When the (11-22) surface of Mn5Ge3 in P63/mcm is calculated with DFT (r2SCAN), the surface energy is 1.2 J/m².